DFT results

1. rhombohedral barium titanate, uniaxially strained by +2.25% along [11-20]: BEEF-vdW strain energy per atom 1.047 meV per atom, uniaxial normal stress (compression negative) 1.712 GPa